Simulation summary

With LC-ωPBE-D3(BJ)/SMD//B3LYP-D4, we obtain for the aqueous Si(CH2SiH3)(OH)2-CH2SiH3 + H3O⁺ acid hydrolysis reaction (Si–C cleavage, cluster model of SiC or SiCO) (3 further explicit waters, etchant at 1 mol/L, direct path with no adduct) (remark: this method missed its lab check; no saddle was found, so a constrained structure stands in for it; probably too high, as the hydronium must stay beside the bond) a Gibbs energy of the second transition state relative to the separated reactants (Si-O forms and Si-C breaks, 25 °C) of 157.6 kJ/mol.
Calculations on the reaction Sn* + 4 F* + NH3(g) → Sn vacancy + SnF4(NH3)(g) at a top Sn atom (originally bonded to 6 F) on (001)-oriented SnF4 surface (1.65 nm² cell) with rev-vdW-DF2//r²SCAN+rVV10 (remark: not checked against measurements) yield an overall energy of reaction per atom etched of 2.07 eV.
With transition-state theory on ωB97M-V//r²SCAN+rVV10, we obtain for the reaction [C6H5N]H* + AlMe3 → [C6H5N]AlMe2* + CH4 (AlMe3 = trimethylaluminium) at a full inhibitor layer of aniline (bound by aniline + OH* → C6H6N* + H2O; 4.5 per nm²) on a-Al2O3 with a surface OH coverage of 7.2 per nm² (1.11 nm² cell, gas at 10 Pa) (remark: not checked against measurements; one patch of a glass that a learned potential made; the slab has a lower form; with estimated vibrations) a log10 of the forward rate constant from the adsorbed state (s⁻¹) at 250 °C of -6.0.
Calculations on N substituting for O in periclase (MgO) (charge -1, no free-carrier scattering, 1e20 defects/cm³) with PBEsol (partly with r²SCAN force constants) + T-matrix and Boltzmann transport (remark: the same calculation in r2SCAN missed its lab check on dopants that give free carriers; the defect's scattering is probably a little low) yield a phonon thermal conductivity at 300 K with defect-induced force-constant changes but no mass difference of 51.1 W/mK.